Compound, Space group, Method, Remark, Mean electron effective mass [m_e]
AlNaP2S5Se, P1, r2SCAN+D3(BJ)-ATM, -, 0.56
LaBiAl2O6, R3, r2SCAN+D4, doubtful, 0.41
CsCaP, P-62m, TASK, -, 0.34
GeO4Zr, Cmmm, r²SCAN, -, 0.40